Computed values

PBE0 gives a C-on-O substitution paired with a C-on-O substitution in monoclinic HfO2 (remark: C_O–C_O(+4) has rearranged away from the named sites; a level of C_O–C_O may be missing) a binding energy Eb (> 0 is attractive) for (C_O–C_O)^4+ from C_O^+ + C_O^3+ of 4.27 eV.
PBE0 predicts that Sn on Ga's site next to a vacancy of Zn in InGaZnO4 (P2/m) (an ordered alloy) has a binding energy Eb (> 0 is attractive) for (Sn_Ga–V_Zn)^- from Sn_Ga^+ + V_Zn^2- of 0.99 eV.